DFT results

1. RbZn2In2F7 [R32]: r2SCAN mean Bader basin volume V_Bader of Rb 28.6 Å³, mean Bader basin volume V_Bader of Zn 11.8 Å³, mean Bader basin volume V_Bader of In 31.2 Å³, mean Bader basin volume V_Bader of F 17.2 Å³
2. Ga2V3N [No. 213]: r2SCAN mean Bader basin volume V_Bader of V 10.2 Å³, mean Bader basin volume V_Bader of Ga 15.0 Å³, mean Bader basin volume V_Bader of N 9.9 Å³
3. SnPdS3 [No. 12]: r2SCAN+rVV10 mean Bader basin volume V_Bader of Pd 19.3 Å³, mean Bader basin volume V_Bader of Sn 17.8 Å³, mean Bader basin volume V_Bader of S 26.5 Å³
4. AgSO4 [No. 2]: r2SCAN mean Bader basin volume V_Bader of Ag 18.1 Å³, mean Bader basin volume V_Bader of S 3.5 Å³, mean Bader basin volume V_Bader of O 15.1 Å³
5. K4LaY3Te8 [R-3m]: r2SCAN+rVV10 mean Bader basin volume V_Bader of K 22.3 Å³, mean Bader basin volume V_Bader of La 23.2 Å³, mean Bader basin volume V_Bader of Y 16.8 Å³, mean Bader basin volume V_Bader of Te 51.3 Å³
6. Sc6AsTe3Se2 [No. 12]: r2SCAN mean Bader basin volume V_Bader of Sc 12.0 Å³, mean Bader basin volume V_Bader of As 31.0 Å³, mean Bader basin volume V_Bader of Te 37.2 Å³, mean Bader basin volume V_Bader of Se 30.1 Å³
7. PdGeF6 [R-3]: r2SCAN mean Bader basin volume V_Bader of Pd 14.7 Å³, mean Bader basin volume V_Bader of Ge 5.4 Å³, mean Bader basin volume V_Bader of F 13.3 Å³
8. Ni2MgGe [No. 63]: r2SCAN mean Bader basin volume V_Bader of Mg 5.5 Å³, mean Bader basin volume V_Bader of Ni 16.3 Å³, mean Bader basin volume V_Bader of Ge 16.1 Å³